DFT results

Al3O3N (space group R-3m); HSE; theoretical energy gap 5.86 eV
Au3Bi2Pt2Sc5Sn3 (space group Imm2, no. 44), temperature: 300, bands: hse06, carriers: holes, doping: 19; strained cells' stresses (r2SCAN); longitudinal modulus used as AMSET input 167 GPa
As8CdGa6Li2Zn(011) surface (space group Pmm2, no. 25); r2SCAN+rVV10; surface energy γ 0.84 J/m^2
ClDyI3In (space group P21/c, no. 14); r2SCAN+rVV10; ΔEf -1.46 eV per atom
CdTe2 (space group Cc); r2SCAN+rVV10; ΔEf -0.27 eV per atom
BaBi2Mg4Sn(10-14) surface (space group R-3m, no. 166); r²SCAN; valence band maximum below the vacuum level 3.60 eV
2H-Se2W (space group P63/mmc, no. 194); G0W0@r2SCAN (with r2SCAN's spin-orbit coupling added); smallest direct bandgap in single-shot GW (G₀W₀) with spin–orbit effects 1.71 eV; theoretical difference between the direct and fundamental band gaps (G0W0+SOC) 0.32 eV
O6Te2Tl (space group C2/m, no. 12); r²SCAN; ΔEf -1.04 eV per atom
BBe2CuS4 (space group I-42m, no. 121), temperature: 300, mass of: Be, mass: 37.2; Boltzmann equation in r2SCAN, with Be's mass set to 37.2; wave-like tunneling fraction of the lattice thermal conductivity at 300 K from the Boltzmann transport equation in r2SCAN with the mass of one element altered 0.75 %; four-phonon contribution to the total scattering rate of heat-carrying phonons at 300 K with one element's mass modified (BTE, r2SCAN) 5.7 %; phonon MFP at 50% κL accumulation at 300 K from the r2SCAN BTE with the atomic mass of one element modified 204.5 nm; a-axis lattice thermal conductivity κ_lat at 300 K with mass substitution on one element (r2SCAN, phonon BTE) 17.73 W/m-K; b-direction κph at 300 K from the Peierls–Boltzmann equation at the r²SCAN level, with one element assigned a different atomic mass 17.73 W/m-K; κL along c at 300 K (r2SCAN BTE, mass of one atomic species changed) 20.51 W/m-K
CsCu3S2 (space group P-3m1, no. 164); r²SCAN; ΔEf -0.62 eV per atom
Ga2Pt3 (space group R-3, no. 148); GGA-PBEsol; ρ 14.60 g/cm³; density of states at the Fermi level 0.28 per eV per atom
CdSbAs (space group I212121); r2SCANh; total magnetic moment per atom 0.00 μB per atom